r2SCAN with HSE06 band edges gives O vacancy in CaZnO2 [Pna21] (site 4a at 0.1 0.14 0.45) (remark: further charges may be stable) a zero-phonon line for hole capture in charge state +1 of 2.10 eV, a Franck-Condon shift d_FC for capture of a hole by a center of charge +1 of 1.03 eV, a mean phonon energy of the q → q + 1 hole-capture transition with q = +1 of 37 meV, a lower bound on the HR factor for hole capture at charge +1 of 28.1, a classical hole capture barrier (q = +1) of 0.28 eV and an emission peak energy for radiative hole capture in charge state +1 of 1.07 eV.

r2SCAN+rVV10 predicts that a La(H2PO2)3·H2O(1-10) slab [No. 2] (H-terminated, with H2O, PO, 2 H, O, PO, H, LaP and 2 O beneath) has a γ_surf of 0.25 J m⁻².

r²SCAN gives a substitutionally disordered alloy of La2Cu0.25Pd0.75O4 [No. 139] a formation energy of -2.84 eV/atom.

HSE06 gives a 9R-barium manganite(10-14) slab [No. 166] (terminated by half a layer of O, with Mn beneath, from the bulk band edges) an ionization potential (IP) of 6.87 eV.

r²SCAN gives the (010) surface of Y3Pd3InAl2 [Amm2] (ending in half a plane of YPdIn over Al) an azimuthally averaged tensile surface stress of 1.4 N/m.

r2SCAN with HSE06 band edges predicts that Sn on Bi's site in Bi2MgO6 [P42/mnm] (in equilibrium with the phases into which the crystal would decompose) (remark: further charges may be stable) has a defect formation enthalpy with the Fermi energy at midgap of 1.71 eV.

r²SCAN predicts that a BaIrSbO6(10-10) slab [No. 149] (BaO2-terminated, with Ir beneath, from the bulk band edges) has an electron affinity χ of 3.25 eV.

HSE06 gives a Mg_Na center in Na3Cd2AsO6 [No. 12] (site 4g at 0 0.34 0) (remark: further charges may be stable) an ε(+/−) − E_v of 2.93 eV and an E_c − ε(+/−) of 0.04 eV.

r²SCAN predicts that the P_Si–Zn_Si pair in diamond cubic silicon (remark: at or just beyond a band edge in HSE06) has an ε(+/0) − E_v of -0.10 eV.

r2SCAN with HSE06 band edges predicts that a Si_Ga center in chalcopyrite silver gallium sulfide has an ε(+/0) − E_v of 2.22 eV and a donor ionization energy (+/0) of 0.03 eV.

r²SCAN predicts that P on C's site next to a vacancy of Si in 4H-SiC [P63mc] (remark: P_C–v_Si can rearrange into a lower defect; v_Si(-4) may not be converged; v_Si can rearrange into a lower defect) has a binding energy E_b (positive means attraction) for P_C^{+} + V_Si^{4-} ⇌ (P_C–V_Si)^{3-} of 3.86 eV.

HSE06 predicts that a H_i center in AuAlTe2 [No. 84] (remark: further charges may be stable) has an ε(+/−) − E_v of 1.28 eV and an E_c − ε(+/−) of 1.14 eV.

r2SCAN with HSE06 band edges gives Sb on Sn's site in KSnPS4 [P21/c] an ε(+/0) − E_v of 1.63 eV, a donor ionization energy (+/0) of 0.93 eV, an acceptor ionization energy (0/−) of 1.69 eV and an E_c − ε(0/−) of 0.87 eV.

r²SCAN gives BaMg2O3 [Immm] a distance to the convex hull of 46 meV per atom, a crystal binding energy relative to isolated atoms of 5.19 eV/atom and a D_calc of 4.90 g/cm^3.

r2SCAN with HSE06 band edges predicts that C on O's site in NiAs-type BaO [P63/mmc] has a 300 K emission peak width (FWHM) for capture of a VBM hole by the 0 charge state of 0.54 eV.

r2SCAN with HSE06 band edges gives an Au_Ba center in BaSr4Au2O8 [No. 139] (remark: further charges may be stable) a N_unpaired (q = +1) of 0.00, a N_unpaired (q = 0) of 1 and a N_unpaired (q = -1) of 0.00.

r²SCAN gives a SnTaS2(10-10) slab [No. 194] (Ta-terminated, with Sn2S4 beneath) a WF of 4.18 eV.

r²SCAN predicts that the (100) face of dizirconium silicide (Zr2Si) [No. 140] (Zr-terminated, with Si beneath) has a Δz of surface Zr (positive away from the slab center) of -0.13 Å.

r²SCAN predicts that CuPN2 [I-42d] has a first-neighbor distance r(P–N) of 1.65 Å and a first-neighbor distance r(Cu–N) of 2.09 Å.

r2SCAN+rVV10 gives a CsTmZnTe3(010) slab [No. 63] (Cs-terminated, with 2 Te beneath) a Δz of surface Cs (positive away from the slab center) of -0.37 Å.

r2SCAN with HSE06 band edges gives a Nb_Hf center in CuScHfS4 [No. 74] (in the growth that favours it most) an E_f(q = +1, E_F = E_VBM) of -0.06 eV, an E_f(q = 0, E_F = E_VBM) of 0.55 eV, an E_f(q = -1, E_F = E_VBM) of 1.58 eV and an E_f(q = -2, E_F = E_VBM) of 3.01 eV.

r²SCAN predicts that a Sr3Cu2Zn2As4(10-11) slab [No. 164] (terminated by Sr (out of SrAs), with Cu, As (out of SrAs) and As beneath) has a Δz of surface Sr (positive away from the slab center) of -0.26 Å.

r2SCAN+rVV10 gives a Ba3V2Se8(01-15) slab [No. 166] (terminated by 3 Se, with Se beneath, from the bulk band edges) an electron affinity χ of 4.41 eV.

r2SCAN with HSE06 band edges gives a V_As center in CuGa2AsS2 [No. 119] an ε(+/−) − E_v of 0.33 eV and an E_c − ε(+/−) of 0.83 eV.